Within HSE06 on r2SCAN geometries, an H atom (neighbours In at 1.87 Å (which has 4 O), In at 1.90 Å (4 O); nearest O at 2.68 and 2.70 Å) at an O vacancy holding one H (charge +1; as H on metal; the missing O was bonded to 2 In and 1 Ga; nearest metals In at 2.0 Å, Ga at 2.0 Å, In at 2.1 Å, Ga at 3.0 Å and In at 3.5 Å) in InGaZnO4 (amorphous, low density, 5.24 g/cm³) (remark: such values missed their lab check, which had only other elements; a learned potential made the glass) is found to have a quadrupolar coupling C_Q(²H) of 0.061 MHz and an electric-field-gradient (EFG) asymmetry η of 0.29.
Within transition-state theory on r2SCAN+rVV10, the reaction Ti-O + H2 → Ti-H + H-O of one molecule with one Ti-O bond in TiO2 in the amorphous state (one bond selected for low ETS, r = 1.83 Å, CN(attacked Ti) = 6 O, CN(leaving O) = 2 Ti, θ(Ti–O–Ti) = 146°) (remark: not checked against measurements; a learned potential made the glass; other bonds change too; the search is unsure in glasses with a metal; reducing the cations instead may be far more favourable; the attacked bond doesn't fully break; a higher saddle may lie on the way; no tunnelling or back reaction) is found to have a decadic logarithm of the rate coefficient in s⁻¹ for a molecule in the site neighbouring the bond at 400 °C of 6.1, a log10 per-bond rate (s⁻¹, equilibrated with 1 bar of gas, 400 °C) of -2.8, a decadic logarithm of the rate coefficient in s⁻¹ for a molecule in the site neighbouring the bond at 900 °C of 8.6 and a log10 per-bond rate (s⁻¹, equilibrated with 1 bar of gas, 900 °C) of 1.1.
the aqueous cleavage of the Si-H bond of Si(BH3⁻)(SiH3)(OH)-H (a cluster model of silicon with boron) by F⁻ (associative pathway, 3 additional explicit waters, etchant concentration 1 mol/L) was studied in PBE0-D3(BJ)/SMD//B3LYP-D4 (remark: this method missed its lab check; continuum solvation is poor at so high a charge), where its ΔG‡(25 °C, largest rise from reactants or any earlier minimum) equals 110.8 kJ mol⁻¹ and its log10 of the Eyring rate constant per bond (s⁻¹) at 25 °C and 1 M etchant equals -6.6.
Within RPBE ΔSCF on r2SCAN+rVV10 geometries, a C atom (in C2H5; bonded to 2 H and C, and to 3 Ru of the surface; one of 2 alike) of the adsorbed product of the step ZnEt* → Zn* + Et* (earlier: ZnEt2 dissociates at its bond to Et) on bare Ru(0001) (coverage 0.99 per nm²) (remark: not checked against measurements; the product may have lower forms) is found to have a shift in carbon 1s binding energy from that of C bonded to 3 H and C in diethylzinc (DEZ) vapor, once the pre-adsorption surface work function is added of -0.98 eV.
Within r2SCAN+rVV10, wurtzite AlN with Sc on 27.1% of the cation sites ((0001) film at 0% biaxial strain, one quasi-random Al35Sc13N48 cell, single domain) (remark: not checked against measurements) is found to have a C11 of 327 GPa, a C12 of 148 GPa, a C13 of 131 GPa, a C33 of 242 GPa and a C44 of 104 GPa.
A surface Si atom (bonded to H and 3 O; 0.5 Å below the surface's top heavy atom; one of 4 alike) of α-cristobalite SiO2(101) with 4.9 Si-H per nm² was studied in r2SCAN+rVV10, where its length of the Si–H bond equals 1.47 Å and its length of the Si–O bond equals 1.62 Å.
Within HSE, W_ad on free-standing ML 2H-WS2 at 2% tensile biaxial strain (remark: the same atoms are lower as another defect; such sites, shapes and spins missed their lab check) is found to have a total magnetic moment (spin only) in charge state +1 of 1 Bohr magnetons, a total magnetic moment (spin only) in charge state 0 of 0.0 Bohr magnetons and a total magnetic moment (spin only) in charge state -1 of 1 Bohr magnetons.
Within r²SCAN, cubic NiAl in Pm-3m ([001] shear on (110) at fixed hydrostatic p = 8 GPa, other σij relaxed, σ and ε taken with respect to the unsheared state at p) is found to have a d(Ni–Al) of the most stretched bond at shear strain γ = 17.5% of 2.703 Å.